First-principles data

According to ωB97M-V/SMD//B3LYP-D4, the aqueous cleavage of the Si-H bond of Si(AsH2)(SiH3)(OH)-H (a cluster model of silicon with arsenic) by HF2⁻ (3 further explicit waters, etchant at 1 mol/L, associative path) (remark: this method missed its lab check; the change with temperature is unreliable) has a Gibbs energy of activation at 80 °C taken as the largest increase from the reactants or any preceding minimum of 67.7 kJ mol⁻¹ and a log10(k$_{Eyring}$/s⁻¹) per bond at 80 °C with 1 mol/L etchant of 2.9.
According to ωB97M-V/SMD//B3LYP-D4, the aqueous cleavage of the Si-O bond of Si(OH)-O at a bridgehead of the cage Si(OSiH2O)3SiH (a cluster model of SiO2) by HF2⁻ (3 further explicit waters, etchant at 1 mol/L, associative path) (remark: this method missed its lab check; the change with temperature is unreliable) has a Gibbs energy of activation at 80 °C taken as the largest increase from the reactants or any preceding minimum of 52.4 kJ mol⁻¹ and a log10(k$_{Eyring}$/s⁻¹) per bond at 80 °C with 1 mol/L etchant of 5.1.
According to ωB97M-V/SMD//B3LYP-D4, HF$_{2}$⁻ attack on a Si(OH)$_{3}$-N(CH$_{3}$)$_{2}$ cluster representing SiCN with Si–N bond rupture in aqueous medium (3 further explicit waters, etchant at 1 mol/L, associative path) (remark: this method missed its lab check; the change with temperature is unreliable; ωB97M-V's Si-N barriers are far below those from measured etch rates) has a Gibbs energy of activation at 80 °C taken as the largest increase from the reactants or any preceding minimum of 26.6 kJ mol⁻¹ and a log10(k$_{Eyring}$/s⁻¹) per bond at 80 °C with 1 mol/L etchant of 8.9.
According to ωB97M-V/SMD//B3LYP-D4, the aqueous cleavage of the Si-H bond of Si(AsH2)(SiH3)(OH)-H (a cluster model of silicon with arsenic) by F⁻ (3 further explicit waters, etchant at 1 mol/L, associative path) (remark: this method missed its lab check; the change with temperature is unreliable) has a Gibbs energy of activation at 80 °C taken as the largest increase from the reactants or any preceding minimum of 97.3 kJ mol⁻¹ and a log10(k$_{Eyring}$/s⁻¹) per bond at 80 °C with 1 mol/L etchant of -1.5.
At the ωB97M-V/SMD//B3LYP-D4 level, Ge–Ge oxidation in Ge(GeH$_{3}$)$_{3}$–GeH$_{3}$ (Ge cluster model) by CH3CO3H(aq) (3 further explicit waters, etchant at 1 mol/L, one-step oxidation) (remark: this method missed its lab check; the change with temperature is unreliable; B3LYP-D4 and ωB97M-V disagree, so the saddle may be misplaced; probably too high, as this functional overestimates saddles with a long O-O bond; ωB97M-V's barriers for Ge and SiGe are far above those from measured etch rates) shows a Gibbs energy of activation at 80 °C taken as the largest increase from the reactants or any preceding minimum of 159.3 kJ mol⁻¹ and a log10(k$_{Eyring}$/s⁻¹) per bond at 80 °C with 1 mol/L etchant of -10.7.
According to ωB97M-V/SMD//B3LYP-D4, the aqueous cleavage of the Si-O bond of Si(OH)2(O⁻)-OSiH3 (a cluster model of SiO2 in an alkali) by water (helped by H3PO4) (3 further explicit waters, etchant at 1 mol/L, associative path) (remark: this method missed its lab check; the change with temperature is unreliable) has a Gibbs energy of activation at 80 °C taken as the largest increase from the reactants or any preceding minimum of 57.3 kJ mol⁻¹, a log10(k$_{Eyring}$/s⁻¹) per bond at 80 °C with 1 mol/L etchant of 4.4, a Gibbs energy of activation at 160 °C taken as the largest increase from the reactants or any preceding minimum of 58.2 kJ mol⁻¹ and a log10(k$_{Eyring}$/s⁻¹) per bond at 160 °C with 1 mol/L etchant of 5.9.
According to ωB97M-V/SMD//B3LYP-D4, the aqueous cleavage of the Si-H bond of SiH-H on an edge of a ten-atom cage cut from silicon and capped with H, as on a (100) face (a cluster model of silicon) by OH⁻ (3 further explicit waters, etchant at 1 mol/L, associative path) (remark: this method missed its lab check; the change with temperature is unreliable) has a Gibbs energy of activation at 80 °C taken as the largest increase from the reactants or any preceding minimum of 75.8 kJ mol⁻¹ and a log10(k$_{Eyring}$/s⁻¹) per bond at 80 °C with 1 mol/L etchant of 1.7.
At the ωB97M-V/SMD//B3LYP-D4 level, the reaction of the silicon oxynitride model cluster Si(NHSiH$_{3}$)$_{2}$(OH)-OSiH$_{3}$ with aqueous F⁻ to break the Si–O bond (3 further explicit waters, etchant at 1 mol/L, associative path) (remark: this method missed its lab check; the change with temperature is unreliable) shows a Gibbs energy of activation at 80 °C taken as the largest increase from the reactants or any preceding minimum of 80.8 kJ mol⁻¹ and a log10(k$_{Eyring}$/s⁻¹) per bond at 80 °C with 1 mol/L etchant of 0.9.
At the ωB97M-V/SMD//B3LYP-D4 level, the aqueous cleavage of the P-O bond of PO(OH)2-OSi(OH)3 (a cluster model of phosphosilicate glass) by water (helped by H3PO4) (3 further explicit waters, etchant at 1 mol/L, associative path) (remark: this method missed its lab check; the change with temperature is unreliable) shows a Gibbs energy of activation at 80 °C taken as the largest increase from the reactants or any preceding minimum of 110.4 kJ mol⁻¹, a log10(k$_{Eyring}$/s⁻¹) per bond at 80 °C with 1 mol/L etchant of -3.5, a Gibbs energy of activation at 160 °C taken as the largest increase from the reactants or any preceding minimum of 129.4 kJ mol⁻¹ and a log10(k$_{Eyring}$/s⁻¹) per bond at 160 °C with 1 mol/L etchant of -2.7.
At the ωB97M-V/SMD//B3LYP-D4 level, the aqueous-phase reaction of NH$_{3}$ with Si(OH)$_{3}$-SiH$_{3}$ (Si cluster model) that breaks the Si-Si bond (3 further explicit waters, etchant at 1 mol/L, associative path) (remark: this method missed its lab check; the change with temperature is unreliable) shows a Gibbs energy of activation at 80 °C taken as the largest increase from the reactants or any preceding minimum of 105.9 kJ mol⁻¹ and a log10(k$_{Eyring}$/s⁻¹) per bond at 80 °C with 1 mol/L etchant of -2.8.
According to ωB97M-V/SMD//B3LYP-D4, the Si–N scission reaction between F⁻ and a water-solvated silicon nitride cluster (Si(NH$_{2}$)F$_{2}$-NHSiH$_{3}$) (3 further explicit waters, etchant at 1 mol/L, associative path) (remark: this method missed its lab check; the change with temperature is unreliable; ωB97M-V's Si-N barriers are far below those from measured etch rates) has an effective activation Gibbs energy at 80 °C (maximum rise above the lowest preceding minimum, reactants and off-path minima included) of 64.9 kJ mol⁻¹ and a log10(k$_{Eyring}$/s⁻¹) per bond at 80 °C with 1 mol/L etchant of 3.3.
According to ωB97M-V/SMD//B3LYP-D4, the aqueous cleavage of the In-O bond of In(OH)2(H2O)-OIn(OH)2(H2O) (a cluster model of In2O3) by water (3 further explicit waters, in pure water, hydrolysis) (remark: this method missed its lab check; the change with temperature is unreliable; the metal has fewer neighbors than in many solids, so may react far more easily than its film; the metal may hold too few waters; ωB97M-V's barriers on metals are below measured ones; forms with a further bridge, which can be much lower, were left out) has a Gibbs energy of activation at 80 °C taken as the largest increase from the reactants or any preceding minimum of 42.6 kJ mol⁻¹, a decadic logarithm of the Eyring–Polanyi rate per bond in s⁻¹ at 80 °C in neat water of 6.6, a Gibbs energy of activation at 160 °C taken as the largest increase from the reactants or any preceding minimum of 44.2 kJ mol⁻¹ and a decadic logarithm of the Eyring–Polanyi rate per bond in s⁻¹ at 160 °C in neat water of 7.6.
At the ωB97M-V/SMD//B3LYP-D4 level, water attack on SiH$_{3}$–OSiH$_{3}$ (molecular model of hydridosilsesquioxane) in the aqueous phase with cleavage of the Si–O bond (3 further explicit waters, in pure water, associative path) (remark: this method missed its lab check; the change with temperature is unreliable) shows a Gibbs energy of activation at 80 °C taken as the largest increase from the reactants or any preceding minimum of 97.4 kJ mol⁻¹, a decadic logarithm of the Eyring–Polanyi rate per bond in s⁻¹ at 80 °C in neat water of -1.5, a Gibbs energy of activation at 160 °C taken as the largest increase from the reactants or any preceding minimum of 111.3 kJ mol⁻¹ and a decadic logarithm of the Eyring–Polanyi rate per bond in s⁻¹ at 160 °C in neat water of -0.5.
According to ωB97M-V/SMD//B3LYP-D4, the cleavage of the Si–H bond in the Si(OSiH$_{3}$)$_{3}$–H cluster model of native silicon oxide by NH$_{2}$O⁻ in aqueous solution (3 further explicit waters, etchant at 1 mol/L, associative path) (remark: this method missed its lab check; the change with temperature is unreliable) has a Gibbs energy of activation at 80 °C taken as the largest increase from the reactants or any preceding minimum of 56.9 kJ mol⁻¹ and a log10(k$_{Eyring}$/s⁻¹) per bond at 80 °C with 1 mol/L etchant of 4.4.
According to ωB97M-V/SMD//B3LYP-D4, In(OH)$_{2}$(H$_{2}$O)–OIn(OH)$_{2}$(H$_{2}$O) + H2O (aqueous In–O cleavage assisted by NH$_{3}$, In$_{2}$O$_{3}$ cluster model) (3 further explicit waters, etchant at 1 mol/L, hydrolysis) (remark: this method missed its lab check; the change with temperature is unreliable; the metal has fewer neighbors than in many solids, so may react far more easily than its film; the metal may hold too few waters; ωB97M-V's barriers on metals are below measured ones; forms with a further bridge, which can be much lower, were left out) has a Gibbs energy of activation at 80 °C taken as the largest increase from the reactants or any preceding minimum of 37.9 kJ mol⁻¹ and a log10(k$_{Eyring}$/s⁻¹) per bond at 80 °C with 1 mol/L etchant of 7.3.
At the ωB97M-V/SMD//B3LYP-D4 level, the aqueous cleavage of the Si-O bond of SiF-O at a corner of the cage Si4O6, whose other corners bear H (a cluster model of SiO2) by acid hydrolysis with H3O⁺ (3 further explicit waters, etchant at 1 mol/L, associative path) (remark: this method missed its lab check; the change with temperature is unreliable; probably too high, as the hydronium must stay beside the bond) shows a Gibbs energy of activation at 80 °C taken as the largest increase from the reactants or any preceding minimum of 75.0 kJ mol⁻¹, a log10(k$_{Eyring}$/s⁻¹) per bond at 80 °C with 1 mol/L etchant of 1.8, a Gibbs energy of activation at 160 °C taken as the largest increase from the reactants or any preceding minimum of 91.2 kJ mol⁻¹ and a log10(k$_{Eyring}$/s⁻¹) per bond at 160 °C with 1 mol/L etchant of 2.0.
At the ωB97M-V/SMD//B3LYP-D4 level, the aqueous cleavage of the Si-Si bond of SiH(NH2)2-SiH3 (a cluster model of silicon-rich nitride) by HF2⁻ (3 further explicit waters, etchant at 1 mol/L, associative path) (remark: this method missed its lab check; the change with temperature is unreliable; probably overstates the barrier, as another protonated group would leave first) shows a Gibbs energy of activation at 80 °C taken as the largest increase from the reactants or any preceding minimum of 57.7 kJ mol⁻¹ and a log10(k$_{Eyring}$/s⁻¹) per bond at 80 °C with 1 mol/L etchant of 4.3.
At the ωB97M-V/SMD//B3LYP-D4 level, the oxidative reaction of CH3C(O)OOH with the Si–Si linkage of the silicon model cluster SiH$_{2}$F–SiH$_{3}$ in aqueous medium (3 further explicit waters, etchant at 1 mol/L, multistep oxidation) (remark: this method missed its lab check; the change with temperature is unreliable) shows a Gibbs energy of activation at 80 °C taken as the largest increase from the reactants or any preceding minimum of 86.3 kJ mol⁻¹ and a log10(k$_{Eyring}$/s⁻¹) per bond at 80 °C with 1 mol/L etchant of 0.1.
At the ωB97M-V/SMD//B3LYP-D4 level, the aqueous cleavage of the Si-C bond of Si(NH2)3-CH2SiH3 (a cluster model of SiCN) by HF (3 further explicit waters, etchant at 1 mol/L, associative path) (remark: this method missed its lab check; the change with temperature is unreliable; probably overstates the barrier, as another protonated group would leave first) shows an effective activation Gibbs energy at 80 °C (maximum rise above the lowest preceding minimum, reactants and off-path minima included) of 123.6 kJ mol⁻¹ and a log10(k$_{Eyring}$/s⁻¹) per bond at 80 °C with 1 mol/L etchant of -5.4.
According to ωB97M-V/SMD//B3LYP-D4, HF$_{2}$⁻ attack on a Ge(SiH$_{3}$)(OH)$_{2}$-SiH$_{3}$ cluster representing SiGe with Ge–Si bond rupture in aqueous medium (3 further explicit waters, etchant at 1 mol/L, associative path) (remark: this method missed its lab check; the change with temperature is unreliable; ωB97M-V's barriers for Ge and SiGe are far above those from measured etch rates) has a Gibbs energy of activation at 80 °C taken as the largest increase from the reactants or any preceding minimum of 143.1 kJ mol⁻¹ and a log10(k$_{Eyring}$/s⁻¹) per bond at 80 °C with 1 mol/L etchant of -8.3.
At the ωB97M-V/SMD//B3LYP-D4 level, the aqueous oxidation of the Ge-Si bond of GeH3-SiH3 (a cluster model of SiGe) by HO2⁻ (3 further explicit waters, etchant at 1 mol/L, multistep oxidation) (remark: this method missed its lab check; the change with temperature is unreliable; ωB97M-V's barriers for Ge and SiGe are far above those from measured etch rates) shows a Gibbs energy of activation at 80 °C taken as the largest increase from the reactants or any preceding minimum of 55.3 kJ mol⁻¹ and a log10(k$_{Eyring}$/s⁻¹) per bond at 80 °C with 1 mol/L etchant of 4.7.
According to ωB97M-V/SMD//B3LYP-D4, OH⁻ attack on a Si(OSiH$_{3}$)$_{2}$Cl-OSiH$_{3}$ cluster representing SiO$_{2}$ with Si–O bond rupture in aqueous medium (3 further explicit waters, etchant at 1 mol/L, associative path) (remark: this method missed its lab check; the change with temperature is unreliable) has a Gibbs energy of activation at 80 °C taken as the largest increase from the reactants or any preceding minimum of 71.6 kJ mol⁻¹ and a log10(k$_{Eyring}$/s⁻¹) per bond at 80 °C with 1 mol/L etchant of 2.3.
At the ωB97M-V/SMD//B3LYP-D4 level, the aqueous-phase reaction of H$_{3}$PO$_{4}$, aided by H$_{3}$O⁺, with the silicon nitride model compound Si(NH$_{2}$)$_{3}$-N(SiH$_{3}$)$_{2}$ to break the Si–N bond (3 further explicit waters, etchant at 1 mol/L, its parts already together, associative path) (remark: this method missed its lab check; the change with temperature is unreliable; probably overstates the barrier, as another protonated group would leave first; ωB97M-V's Si-N barriers are far below those from measured etch rates) shows a Gibbs energy of activation at 80 °C taken as the largest increase from the reactants or any preceding minimum of 59.9 kJ mol⁻¹, a log10 of the Eyring rate constant per bond (s⁻¹) at 80 °C and 1 M preassociated etchant of 4.0, a Gibbs energy of activation at 160 °C taken as the largest increase from the reactants or any preceding minimum of 62.4 kJ mol⁻¹ and a log10 of the Eyring rate constant per bond (s⁻¹) at 160 °C and 1 M preassociated etchant of 5.4.
At the ωB97M-V/SMD//B3LYP-D4 level, the aqueous cleavage of the Si-N bond of SiF3-NHSiH3 (a cluster model of silicon nitride) by F⁻ (3 further explicit waters, etchant at 1 mol/L, associative path) (remark: this method missed its lab check; the change with temperature is unreliable; ωB97M-V's Si-N barriers are far below those from measured etch rates) shows a Gibbs energy of activation at 80 °C taken as the largest increase from the reactants or any preceding minimum of 52.2 kJ mol⁻¹ and a log10(k$_{Eyring}$/s⁻¹) per bond at 80 °C with 1 mol/L etchant of 5.1.
According to ωB97M-V/SMD//B3LYP-D4, oxidation by aqueous HO$_{2}$⁻ of the Si–H bond in silicon modeled as a Si(SiH$_{3}$)$_{2}$F–H cluster (3 further explicit waters, etchant at 1 mol/L, multistep oxidation) (remark: this method missed its lab check; the change with temperature is unreliable; probably too high, as this functional overestimates saddles with a long O-O bond) has a Gibbs energy of activation at 80 °C taken as the largest increase from the reactants or any preceding minimum of 68.8 kJ mol⁻¹ and a log10(k$_{Eyring}$/s⁻¹) per bond at 80 °C with 1 mol/L etchant of 2.7.
At the ωB97M-V/SMD//B3LYP-D4 level, the breaking of the Si-Ge bond in a cluster model of SiGe, SiH$_{2}$(OH)-Ge(SiH$_{3}$)$_{3}$, on reaction with F⁻ in the aqueous phase (3 further explicit waters, etchant at 1 mol/L, associative path) (remark: this method missed its lab check; the change with temperature is unreliable; ωB97M-V's barriers for Ge and SiGe are far above those from measured etch rates) shows a Gibbs energy of activation at 80 °C taken as the largest increase from the reactants or any preceding minimum of 54.9 kJ mol⁻¹ and a log10(k$_{Eyring}$/s⁻¹) per bond at 80 °C with 1 mol/L etchant of 4.7.
At the ωB97M-V/SMD//B3LYP-D4 level, the aqueous cleavage of the Sn-O bond of Sn(OH)3-OIn(OH)2(H2O) (a cluster model of an oxide of In, Ga, Zn or Sn, such as IGZO or ITO) by HF with H3O⁺ (3 further explicit waters, etchant at 1 mol/L, its parts already together, a path on which the metal first binds the new group) (remark: this method missed its lab check; the change with temperature is unreliable; the metal has fewer neighbors than in many solids, so may react far more easily than its film; the metal may hold too few waters; ωB97M-V's barriers on metals are below measured ones; forms with a further bridge, which can be much lower, were left out) shows a Gibbs energy of activation at 80 °C taken as the largest increase from the reactants or any preceding minimum of 53.8 kJ mol⁻¹ and a log10 of the Eyring rate constant per bond (s⁻¹) at 80 °C and 1 M preassociated etchant of 4.9.
At the ωB97M-V/SMD//B3LYP-D4 level, the aqueous cleavage of the Si-O bond of Si(OH)3-OB(OH)2 (a cluster model of borosilicate glass) by HF with H3O⁺ (3 further explicit waters, etchant at 1 mol/L, its parts already together, associative path) (remark: this method missed its lab check; the change with temperature is unreliable) shows a Gibbs energy of activation at 80 °C taken as the largest increase from the reactants or any preceding minimum of 67.6 kJ mol⁻¹ and a log10 of the Eyring rate constant per bond (s⁻¹) at 80 °C and 1 M preassociated etchant of 2.9.
According to ωB97M-V/SMD//B3LYP-D4, the aqueous-phase reaction of two molecules of HF with the low-k SiCOH model cluster Si(CH$_{3}$)(OH)$_{2}$–OSiH$_{3}$ that breaks the Si–O bond (3 further explicit waters, etchant at 1 mol/L, its parts already together, associative path) (remark: this method missed its lab check; the change with temperature is unreliable) has a Gibbs energy of activation at 80 °C taken as the largest increase from the reactants or any preceding minimum of 78.4 kJ mol⁻¹ and a log10 of the Eyring rate constant per bond (s⁻¹) at 80 °C and 1 M preassociated etchant of 1.3.
According to ωB97M-V/SMD//B3LYP-D4, the aqueous cleavage of the Ge-Ge bond of GeH2(GeH3)-GeH3 (a cluster model of germanium) by two HF (3 further explicit waters, etchant at 1 mol/L, its parts already together, direct path with no adduct) (remark: this method missed its lab check; the change with temperature is unreliable; ωB97M-V's barriers for Ge and SiGe are far above those from measured etch rates) has a Gibbs energy of activation at 80 °C taken as the largest increase from the reactants or any preceding minimum of 172.9 kJ mol⁻¹ and a log10 of the Eyring rate constant per bond (s⁻¹) at 80 °C and 1 M preassociated etchant of -12.7.
At the ωB97M-V/SMD//B3LYP-D4 level, the wet-etch step in which HBr in water breaks the Ga-As bond of the GaAs cluster model GaCl$_{2}$(H$_{2}$O)-AsH$_{2}$ (3 further explicit waters, etchant at 1 mol/L, its parts already together, a path on which the metal first binds the new group) (remark: this method missed its lab check; the change with temperature is unreliable; the metal has fewer neighbors than in many solids, so may react far more easily than its film; the metal may hold too few waters; ωB97M-V's barriers on metals are below measured ones) shows a Gibbs energy of activation at 80 °C taken as the largest increase from the reactants or any preceding minimum of 57.3 kJ mol⁻¹ and a log10 of the Eyring rate constant per bond (s⁻¹) at 80 °C and 1 M preassociated etchant of 4.4.
At the ωB97M-V/SMD//B3LYP-D4 level, the aqueous cleavage of the Ge-Ge bond of GeH2(GeH3)-GeH3 (a cluster model of germanium) by HF with acetic acid (3 further explicit waters, etchant at 1 mol/L, its parts already together, direct path with no adduct) (remark: this method missed its lab check; the change with temperature is unreliable; ωB97M-V's barriers for Ge and SiGe are far above those from measured etch rates) shows a Gibbs energy of activation at 80 °C taken as the largest increase from the reactants or any preceding minimum of 166.0 kJ mol⁻¹ and a log10 of the Eyring rate constant per bond (s⁻¹) at 80 °C and 1 M preassociated etchant of -11.7.